Calculated properties

When IrRh3 in Pm-3m, #221 ([001] axis strained uniaxially by -3%) is calculated with HSE06 hybrid DFT (remark: without LO-TO splitting), the top zone-centre optical mode is 255 1/cm.
We ran HSE06 hybrid DFT on ordered Mg1.75Zn0.25Si in P-43m, #215 (remark: without LO-TO splitting) and found that its top zone-centre optical mode is 338 1/cm.
When potassium lanthanum sulfide (KLaS2) in R-3m, #166 ([1-100] axis strained uniaxially by +3%) is calculated with PBEsol+D3 (remark: without LO-TO splitting), the top zone-centre optical mode is 238 1/cm.
When ordered In0.5Al0.5As0.75P0.25 in R3m, #160 is calculated with GGA-PBEsol (remark: without LO-TO splitting), the top zone-centre optical mode is 364 1/cm.
When W2TaB6 in R-3m, #166 ([11-20] axis strained uniaxially by -1.5%) is calculated with HSE06 hybrid DFT (remark: without LO-TO splitting), the top zone-centre optical mode is 941 1/cm.
When PbGa2Br6 in R3, #146 ((0001) plane strained biaxially by -4.5%) is calculated with HSE06+D3 (remark: without LO-TO splitting), the top zone-centre optical mode is 313 1/cm.
When NaICl2 in C2/c (-1% biaxial strain in the (001) plane) is calculated with PBE0 (remark: without LO-TO splitting), the top zone-centre optical mode is 273 1/cm.
When AgAuRb2Se2 in C2/m, #12 is calculated with optB88-vdW (remark: without LO-TO splitting), the top zone-centre optical mode is 246 1/cm.
We ran rev-vdW-DF2 on boron monoselenide (BSe) in R-3m, #166 (remark: without LO-TO splitting) and found that its top zone-centre optical mode is 1027 1/cm.
We ran SOGGA on rock-salt chromium monocarbide ((110) plane strained biaxially by -0.8%) (remark: without LO-TO splitting) and found that its top zone-centre optical mode is 527 1/cm.
When ordered Cs0.5K0.25Rb0.25AuSe in Imm2, #44 ([100] axis strained uniaxially by +2%) is calculated with GGA-PBEsol (remark: without LO-TO splitting), the top zone-centre optical mode is 236 1/cm.
When Ag8TaSc in P4/m, #83 is calculated with MACE-MPA-0 (machine-learned potential) (remark: without LO-TO splitting), the top zone-centre optical mode is 177 1/cm.